First-principles data

HSE06 hybrid DFT predicts that Cs₄Mg₂Cd₂As₃P in Fmm2 has an energy of mixing from Cs2MgCdP2 and Cs2MgCdAs2 in the P-4m2 structure of 1.627 meV/atom.
HSE06 hybrid DFT predicts that Cs₂MgCdAsP in I2₁2₁2₁ has an energy of mixing from Cs2MgCdP2 and Cs2MgCdAs2 in the P-4m2 structure of 1.927 meV/atom.